At the rev-vdW-DF2 level, the band of the Si-O stretch of OH bonded to Si (mixed with the motion of the slab's own bonds; one mode per cell) at the reacting site after the step O-H* + (O)2Hf(C5H5)(NMe2)* → (O)3Hf(C5H5)* + HNMe2 (earlier: HfCp(NMe2)3 binds at O-H and loses NMe2 as HNMe2, then the grafted group loses NMe2 as HNMe2 to another O-H) on a-SiO2 with 4.1 surface OH sites per nm² (lateral cell size 1.5 nm²) (remark: one small patch, and a learned potential made the glass; the product may have lower forms) shows a bond length averaged over the stretching bonds of 1.628 Å.

According to rev-vdW-DF2, the band of the C-H stretch of CH3 bonded to O (the 3rd highest in wavenumber of 3 such; one mode per cell) at the reacting site before the step OMe* + H* → MeOH (earlier: MeOH dissociates at a bond to H) on clean Ir(111) (lateral cell size 1.0 nm²) has a bond length averaged over the stretching bonds of 1.119 Å.

At the PBEsol level, the band of the O-H stretch of hydrogen-bonded OH bonded to In and Zn (one mode per cell) at the reacting site before the step O-H* + AlMe3 → O-AlMe2* + CH4 on a-InGaZnO4 with 6.9 surface OH sites per nm² (lateral cell size 1.2 nm²) (remark: one small patch, and a learned potential made the glass) shows a bond length averaged over the stretching bonds of 0.986 Å.

According to PBEsol, the band of the Ge-H stretch of GeH bonded to Ge and two Si (one mode per cell) at the reacting site before the step Br* + H* → HBr(g) (at the two atoms of one dimer (Ge-Br and Ge-H)) on (001) face of silicon (2×1 structure, rest of the surface covered with H) (lateral cell size 2.4 nm²) has a bond length averaged over the stretching bonds of 1.544 Å.

According to r2SCAN+rVV10, the band of the C-O stretch of O bonded to C and Ru (the higher in wavenumber of 2 such; one mode per cell) at the reacting site after the step Cu(acac)2 → Cu(acac)* + acac* on clean Ru(0001) (lateral cell size 1.0 nm²) (remark: the product may have lower forms) has a bond length averaged over the stretching bonds of 1.254 Å, a Cartesian IFC between the bonded atoms in the bond direction of 45.9 eV/Å² and a contrib. of named motion to band of 79 %.

According to PBEsol, the band of the Mo-O stretch of O bonded to Mo (one mode per cell) at the reacting site after the step O-H* + MoF6 → O-MoF5* + HF on hydroxylated m-HfO2(-111) with 2.3 terminal and 2.3 bridging OH groups per nm² (lateral cell size 1.3 nm²) (remark: other bonds also changed, which the equation doesn't show; the product may have lower forms) has a bond length averaged over the stretching bonds of 1.683 Å.

At the HSE06-D3(BJ) level, the band of the O-H stretch of hydrogen-bonded OH bonded to Si (one mode per cell) at the reacting site after the step O-H* + HfCl4 → O-HfCl3* + HCl on β-Si3N4(0001) with 6.0 OH and 6.0 NH per nm² (1.5 nm² cell) (remark: the product may have lower forms) shows a bond length averaged over the stretching bonds of 0.964 Å.

According to rev-vdW-DF2, the band of the O-H stretch of hydrogen-bonded OH bonded to two Al (the lower in wavenumber of 2 such; one mode per cell) at the reacting site after the step O-H* + O-HfCl3* → (O)2HfCl2* + HCl (earlier: HfCl4 binds at O-H and loses Cl as HCl) on hydroxyl-covered (0001) face of alpha-Al2O3 with 15.3 bridged OH groups/nm² (lateral cell size 1.4 nm²) (remark: the product may have lower forms) has a bond length averaged over the stretching bonds of 0.981 Å.

At the rev-vdW-DF2 level, the band of the symmetric Mo-C stretch of CH2 bonded to three Mo (mixed with the rock of CH2 bonded to three Mo; 2 modes per cell) at the reacting site after the step Me* → CH2* + H* (earlier: Me is adsorbed alone) on clean Mo(110) (lateral cell size 1.1 nm²) (remark: the product may have lower forms) shows a bond length averaged over the stretching bonds of 2.218 Å.